DFT results

compound & system & method & remark & result \\
\hline
TiO$_{2}$ in the anatase structure with O-site substitution of 1 S per 8 f.u. & stress-free, space group P1, the ideal anatase cell's axes a ≤ b, single domain at 0 K and fixed strain & r2SCAN+rVV10 with PBEsol's Born charges and ε∞ & this method missed its lab check; functionals give different space groups; the cell is polar, so this may be a frozen ferroelectric's response & mean zero-frequency dielectric permittivity ε(0) 52.9; ε$_{s}$ along a 43.5; static ε$_{r}$ along b 82.5; static permittivity ε$_{c}$ 32.7 \\
polar orthorhombic (Pca21) Hf0.5Zr0.5O2 with Ba on 3.12% of the cation sites and compensating vacancies on 1.56% of the O sites & (111) film at +3% biaxial strain, one quasi-random Zr16Hf15BaO63 cell & GGA-PBEsol & not checked against measurements & mean strain-clamped static permittivity, electronic plus ionic 29.8; out-of-plane static relative permittivity of the film, strain-clamped 27.1; tr(ε$_{∞}$)/3 5.27; ε$_{aa}$(0) at fixed strain, a being the long axis 23.9; ε$_{22}$(0), electronic plus ionic, at fixed strain 31.8; polar-axis (c) static dielectric constant, strain-clamped 33.6 \\
tetragonal (P42/nmc) ZrO2 with In on 12.5% of the cation sites and compensating vacancies on 3.12% of the O sites & stress-free, one quasi-random Zr28In4O62 cell & GGA-PBEsol & the same calculation in r2SCAN+rVV10 missed its lab check & mean strain-clamped static permittivity, electronic plus ionic 48.1; lowest principal clamped static permittivity ε^S 22.0; median principal value of the static relative permittivity tensor, constant strain 53.9; highest principal static relative permittivity at constant strain 68.4 \\
Gd/Ta co-doped tetragonal Hf$_{0.5}$Zr$_{0.5}$O$_{2}$ (P42/nmc) with 3.12% Gd and 3.12% Ta on the cation sites & 0 GPa, Hf$_{15}$Zr$_{15}$GdTaO$_{64}$ quasirandom supercell, single configuration & r²SCAN & the same calculation in r2SCAN+rVV10 missed its lab check; the cell is held, and may deform if free; functionals disagree widely & mean strain-clamped static permittivity, electronic plus ionic 91.2; lowest principal clamped static permittivity ε^S 18.3; median principal value of the static relative permittivity tensor, constant strain 114.3; highest principal static relative permittivity at constant strain 140.9 \\
tetragonal (P42/nmc) HfO2 with Lu on 6.25% of the cation sites and compensating vacancies on 1.56% of the O sites & stress-free, one quasi-random Hf30Lu2O63 cell & HSE & the same calculation in r2SCAN+rVV10 missed its lab check; functionals disagree widely & mean strain-clamped static permittivity, electronic plus ionic 110.0; lowest principal clamped static permittivity ε^S 20.0; median principal value of the static relative permittivity tensor, constant strain 81.8; highest principal static relative permittivity at constant strain 228.2 \\
monoclinic (P21/c) HfO2 with Y on 3.12% of the cation sites and Ta on 3.12% of the cation sites & stress-free, one quasi-random Hf30YTaO64 cell & HSE & - & mean strain-clamped static permittivity, electronic plus ionic 17.2; lowest principal clamped static permittivity ε^S 14.4; median principal value of the static relative permittivity tensor, constant strain 17.7; highest principal static relative permittivity at constant strain 19.5 \\
polar orthorhombic (Pca21) Hf0.5Zr0.5O2 with Ti on 6.25% of the cation sites & (001) film at -3% biaxial strain, one quasi-random Hf15Zr15Ti2O64 cell & r2SCAN+rVV10 & not checked against measurements & mean strain-clamped static permittivity, electronic plus ionic 22.2; out-of-plane static relative permittivity of the film, strain-clamped 24.2; tr(ε$_{∞}$)/3 5.05; ε$_{aa}$(0) at fixed strain, a being the long axis 19.5; ε$_{22}$(0), electronic plus ionic, at fixed strain 23.0; polar-axis (c) static dielectric constant, strain-clamped 24.2 \\
tetragonal (P42/nmc) ZrO2 with Y on 6.25% of the cation sites, Ce on 3.12% of the cation sites and compensating vacancies on 1.56% of the O sites & stress-free, one quasi-random Zr29Y2CeO63 cell & r²SCAN & the same calculation in r2SCAN+rVV10 missed its lab check & mean strain-clamped static permittivity, electronic plus ionic 43.8; lowest principal clamped static permittivity ε^S 22.1; median principal value of the static relative permittivity tensor, constant strain 51.6; highest principal static relative permittivity at constant strain 57.7 \\
Ge-substituted Hf$_{0.5}$Zr$_{0.5}$O$_{2}$ with the tetragonal P42/nmc structure and an Ge cation fraction of 18.8% & 0 GPa, Hf$_{13}$Zr$_{13}$Ge$_{6}$O$_{64}$ quasirandom supercell, single configuration & HSE & the same calculation in r2SCAN+rVV10 missed its lab check; the tetragonal cell is distorted, and is tetragonal only on average & mean strain-clamped static permittivity, electronic plus ionic 26.2; lowest principal clamped static permittivity ε^S 16.9; median principal value of the static relative permittivity tensor, constant strain 26.6; highest principal static relative permittivity at constant strain 35.2 \\
Pca2₁ ZrO$_{2}$ with 12.5% Y on cation sites, compensated by vacancies on 3.12% of O sites & 0 GPa, Zr$_{28}$Y$_{4}$O$_{62}$ quasirandom supercell, single configuration & HSE & a more distorted form of the stress-free polar phase is lower & mean strain-clamped static permittivity, electronic plus ionic 25.0; tr(ε$_{∞}$)/3 4.50; ε$_{aa}$(0) at fixed strain, a being the long axis 20.4; ε$_{22}$(0), electronic plus ionic, at fixed strain 25.1; polar-axis (c) static dielectric constant, strain-clamped 29.6 \\
8-formula-unit perovskite CaTiO$_{3}$ cell containing 1 Al in place of Ti and 1 H on interstitial sites & minimum-energy configuration among those sampled, fully optimized, P1 symmetry, a ≤ b ≤ c in pseudocubic notation, monodomain, clamped-cell response at 0 K & GGA-PBEsol & the same calculation in r2SCAN+rVV10 missed its lab check; the cell is polar, so this may be a frozen ferroelectric's response; r2SCAN+rVV10 overestimates undoped CaTiO3's permittivity & mean zero-frequency dielectric permittivity ε(0) 171; ε$_{s}$ along a 97.0; static ε$_{r}$ along b 208; static permittivity ε$_{c}$ 207 \\
monoclinic P21/c phase of HfO$_{2}$ with 6.25 cat.% Si and an uncompensated O-vacancy site fraction of 3.12% & 0 GPa, Hf$_{30}$Si$_{2}$O$_{62}$ quasirandom supercell, single configuration & GGA-PBEsol & not checked against measurements & mean strain-clamped static permittivity, electronic plus ionic 18.0; tr(ε$_{∞}$)/3 5.07; lowest principal clamped static permittivity ε^S 15.7; median principal value of the static relative permittivity tensor, constant strain 18.0; highest principal static relative permittivity at constant strain 20.4 \\
Pca2₁ ZrO$_{2}$ with 6.25% Pr on cation sites, compensated by vacancies on 1.56% of O sites & 0 GPa, Zr$_{30}$Pr$_{2}$O$_{63}$ quasirandom supercell, single configuration & GGA-PBEsol & - & mean strain-clamped static permittivity, electronic plus ionic 27.3; ε$_{aa}$(0) at fixed strain, a being the long axis 23.0; ε$_{22}$(0), electronic plus ionic, at fixed strain 29.0; polar-axis (c) static dielectric constant, strain-clamped 29.7 \\
tetragonal (P42/nmc) Hf$_{0.5}$Zr$_{0.5}$O$_{2}$:Y with Y at a cation-site fraction of 6.25% and compensating V_O at an O-site fraction of 1.56% & epitaxially strained to the (001) plane of the polar phase at 0% biaxial strain, in its own lowest-energy orientation, single Hf$_{15}$Zr$_{15}$Y$_{2}$O$_{63}$ SQS & r2SCAN+rVV10 & this method missed its lab check; the tetragonal cell is distorted, and is tetragonal only on average; linear only in small fields & mean strain-clamped static permittivity, electronic plus ionic 40.1; static relative permittivity perpendicular to the film plane, strain held fixed, 4-fold axis lying in the plane 43.7; lowest principal clamped static permittivity ε^S 20.8; median principal value of the static relative permittivity tensor, constant strain 37.8; highest principal static relative permittivity at constant strain 61.7 \\
tetragonal (P42/nmc) ZrO$_{2}$:Y with Y at a cation-site fraction of 6.25% and compensating V_O at an O-site fraction of 1.56% & epitaxially strained to the (111) plane of the polar phase at +2% biaxial strain, in its own lowest-energy orientation, single Zr$_{30}$Y$_{2}$O$_{63}$ SQS & r²SCAN & the same calculation in r2SCAN+rVV10 missed its lab check; the tetragonal cell is distorted, and is tetragonal only on average; functionals disagree widely & mean strain-clamped static permittivity, electronic plus ionic 79.2; clamped static out-of-plane κ for a fourfold axis about 55° to the film normal 41.3; lowest principal clamped static permittivity ε^S 21.6; median principal value of the static relative permittivity tensor, constant strain 56.8; highest principal static relative permittivity at constant strain 159.2 \\
Fe-doped monoclinic Hf$_{0.5}$Zr$_{0.5}$O$_{2}$ (P21/c) with Fe on 12.5% of cation sites and charge-compensating vacancies on 3.12% of O sites & 0 GPa, Hf$_{14}$Zr$_{14}$Fe$_{4}$O$_{62}$ quasirandom supercell, single configuration & GGA-PBEsol & - & mean strain-clamped static permittivity, electronic plus ionic 20.4; lowest principal clamped static permittivity ε^S 17.4; median principal value of the static relative permittivity tensor, constant strain 20.8; highest principal static relative permittivity at constant strain 23.1 \\
carbon-doped ZrO$_{2}$, monoclinic P21/c polymorph, 12.5% cation-site doping & 0 GPa, Zr$_{28}$C$_{4}$O$_{64}$ quasirandom supercell, single configuration & HSE & - & mean strain-clamped static permittivity, electronic plus ionic 16.7; lowest principal clamped static permittivity ε^S 15.6; median principal value of the static relative permittivity tensor, constant strain 16.5; highest principal static relative permittivity at constant strain 18.0 \\
Be-doped monoclinic HfO$_{2}$ (P21/c) with Be on 6.25% of cation sites and charge-compensating vacancies on 3.12% of O sites & 0 GPa, Hf$_{30}$Be$_{2}$O$_{62}$ quasirandom supercell, single configuration & r2SCAN+rVV10 & - & mean strain-clamped static permittivity, electronic plus ionic 16.0; lowest principal clamped static permittivity ε^S 13.7; median principal value of the static relative permittivity tensor, constant strain 16.4; highest principal static relative permittivity at constant strain 17.7 \\
tetragonal (P42/nmc) Hf0.75Zr0.25O2 & stress-free, one quasi-random Hf24Zr8O64 cell & HSE & the same calculation in r2SCAN+rVV10 missed its lab check; functionals disagree widely & mean strain-clamped static permittivity, electronic plus ionic 71.1; lowest principal clamped static permittivity ε^S 17.5; median principal value of the static relative permittivity tensor, constant strain 97.8; highest principal static relative permittivity at constant strain 98.0 \\
Si-alloyed SrHfO$_{3}$ perovskite with 1 Si on the Hf sublattice per 8 formula units & fully relaxed, space group R$\bar{3}$, pseudocubic a ≤ b ≤ c, single-domain response at constant strain, 0 K & GGA-PBEsol & the same calculation in r2SCAN+rVV10 missed its lab check & mean zero-frequency dielectric permittivity ε(0) 38.9; ε$_{s}$ along a 38.9; static ε$_{r}$ along b 38.9; static permittivity ε$_{c}$ 38.9 \\
polar orthorhombic (Pca21) Hf0.5Zr0.5O2 with Sm on 18.8% of the cation sites and compensating vacancies on 4.69% of the O sites & stress-free, one quasi-random Hf13Zr13Sm6O61 cell & GGA-PBEsol & the polar phase is strongly distorted; a more distorted form of the stress-free polar phase is lower & mean strain-clamped static permittivity, electronic plus ionic 27.2; ε$_{aa}$(0) at fixed strain, a being the long axis 22.6; ε$_{22}$(0), electronic plus ionic, at fixed strain 26.4; polar-axis (c) static dielectric constant, strain-clamped 32.8 \\
Gd-doped monoclinic ZrO$_{2}$ (P21/c) with Gd on 6.25% of cation sites and charge-compensating vacancies on 1.56% of O sites & epitaxially strained to the (111) plane of the polar phase at +1% biaxial strain, in its own lowest-energy orientation, single Zr$_{30}$Gd$_{2}$O$_{63}$ SQS & GGA-PBEsol & not checked against measurements & mean strain-clamped static permittivity, electronic plus ionic 21.8; out-of-plane static permittivity at fixed strain, long axis about 55° and twofold axis about 55° from the film normal, with the normal inside the obtuse monoclinic angle 22.7; tr(ε$_{∞}$)/3 5.42; lowest principal clamped static permittivity ε^S 19.2; median principal value of the static relative permittivity tensor, constant strain 22.4; highest principal static relative permittivity at constant strain 23.7 \\
Sn-substituted Pca2₁ HfO$_{2}$, 3.12% of cation sites & 0 GPa, Hf$_{31}$SnO$_{64}$ quasirandom supercell, single configuration & r2SCAN+rVV10 & - & mean strain-clamped static permittivity, electronic plus ionic 20.9; ε$_{aa}$(0) at fixed strain, a being the long axis 18.6; ε$_{22}$(0), electronic plus ionic, at fixed strain 22.6; polar-axis (c) static dielectric constant, strain-clamped 21.5 \\
tetragonal (P42/nmc) Hf$_{0.5}$Zr$_{0.5}$O$_{2}$:Fe with Fe at a cation-site fraction of 6.25% and compensating V_O at an O-site fraction of 1.56% & 0 GPa, Hf$_{15}$Zr$_{15}$Fe$_{2}$O$_{63}$ quasirandom supercell, single configuration & HSE & the same calculation in r2SCAN+rVV10 missed its lab check; the tetragonal cell is distorted, and is tetragonal only on average; the cell is held, and may deform if free; linear only in small fields; functionals disagree widely & mean strain-clamped static permittivity, electronic plus ionic 36.2; lowest principal clamped static permittivity ε^S 18.8; median principal value of the static relative permittivity tensor, constant strain 36.9; highest principal static relative permittivity at constant strain 53.0 \\
monoclinic (P21/c) HfO2 with Nb on 6.25% of the cation sites and N on 3.12% of the anion sites & stress-free, one quasi-random Hf30Nb2O62N2 cell & GGA-PBEsol & - & mean strain-clamped static permittivity, electronic plus ionic 19.2; lowest principal clamped static permittivity ε^S 15.4; median principal value of the static relative permittivity tensor, constant strain 20.4; highest principal static relative permittivity at constant strain 22.0 \\
polar orthorhombic (Pca21) ZrO2 with In on 6.25% of the cation sites and compensating vacancies on 1.56% of the O sites & (001) film at -2% biaxial strain, one quasi-random Zr30In2O63 cell & r²SCAN & not checked against measurements & mean strain-clamped static permittivity, electronic plus ionic 23.7; out-of-plane static relative permittivity of the film, strain-clamped 27.0; tr(ε$_{∞}$)/3 4.98; ε$_{aa}$(0) at fixed strain, a being the long axis 20.1; ε$_{22}$(0), electronic plus ionic, at fixed strain 24.1; polar-axis (c) static dielectric constant, strain-clamped 27.0 \\
monoclinic (P21/c) Hf0.5Zr0.5O2 with Ge on 6.25% of the cation sites & clamped to the polar phase's (111) plane at +2% biaxial strain, in its own lowest orientation, one quasi-random Hf15Zr15Ge2O64 cell & r2SCAN+rVV10 & not checked against measurements & mean strain-clamped static permittivity, electronic plus ionic 19.8; out-of-plane static permittivity at fixed strain, long axis about 55° and twofold axis about 55° from the film normal, with the normal inside the obtuse monoclinic angle 20.2; tr(ε$_{∞}$)/3 4.85; lowest principal clamped static permittivity ε^S 16.6; median principal value of the static relative permittivity tensor, constant strain 20.8; highest principal static relative permittivity at constant strain 22.0 \\
TiO$_{2}$ (anatase, 8 f.u.) with La on 1 of the Ti sites and Cl on 1 of the O sites & stress-free monoclinic cell (Cm), most stable ordering examined, axes of the anatase prototype with a ≤ b, constant-strain values for one domain at 0 K & GGA-PBEsol & the same calculation in r2SCAN+rVV10 missed its lab check; the anatase cell is partly reconstructed; its symmetry isn't settled & mean zero-frequency dielectric permittivity ε(0) 27.3; ε$_{s}$ along a 35.3; static ε$_{r}$ along b 23.1; static permittivity ε$_{c}$ 23.3 \\
Pca2₁ HfO$_{2}$ with 12.5% Dy on cation sites, compensated by vacancies on 3.12% of O sites & 0 GPa, Hf$_{28}$Dy$_{4}$O$_{62}$ quasirandom supercell, single configuration & r²SCAN & - & mean strain-clamped static permittivity, electronic plus ionic 22.3; ε$_{aa}$(0) at fixed strain, a being the long axis 19.4; ε$_{22}$(0), electronic plus ionic, at fixed strain 22.9; polar-axis (c) static dielectric constant, strain-clamped 24.5 \\
tetragonal (P42/nmc) Hf$_{0.5}$Zr$_{0.5}$O$_{2}$:Ga with Ga at a cation-site fraction of 6.25% and compensating V_O at an O-site fraction of 1.56% & epitaxially strained to the (001) plane of the polar phase at 0% biaxial strain, in its own lowest-energy orientation, single Hf$_{15}$Zr$_{15}$Ga$_{2}$O$_{63}$ SQS & LDA & the same calculation in r2SCAN+rVV10 missed its lab check; the tetragonal cell is distorted, and is tetragonal only on average & mean strain-clamped static permittivity, electronic plus ionic 40.0; static relative permittivity perpendicular to the film plane, strain held fixed, 4-fold axis lying in the plane 49.4; lowest principal clamped static permittivity ε^S 19.6; median principal value of the static relative permittivity tensor, constant strain 48.4; highest principal static relative permittivity at constant strain 52.2 \\
Sm-doped monoclinic Hf$_{0.5}$Zr$_{0.5}$O$_{2}$ (P21/c) with Sm on 6.25% of cation sites and charge-compensating vacancies on 1.56% of O sites & 0 GPa, Hf$_{15}$Zr$_{15}$Sm$_{2}$O$_{63}$ quasirandom supercell, single configuration & r²SCAN & - & mean strain-clamped static permittivity, electronic plus ionic 18.8; lowest principal clamped static permittivity ε^S 16.0; median principal value of the static relative permittivity tensor, constant strain 19.4; highest principal static relative permittivity at constant strain 21.1 \\
Ruddlesden-Popper phase Sr$_{2}$HfO$_{4}$ & (001) layer, 0% equibiaxial strain, P42/ncm monodomain, Ruddlesden-Popper aristotype axes a ≤ b, constant-strain conditions at 0 K & r2SCAN+rVV10 with PBEsol's Born charges and ε∞ & not checked against measurements & mean zero-frequency dielectric permittivity ε(0) 19.5; static dielectric constant ε$_{s}$ normal to the film plane 14.0; ε$_{s}$ along a 22.3; static ε$_{r}$ along b 22.3; static permittivity ε$_{c}$ 14.0 \\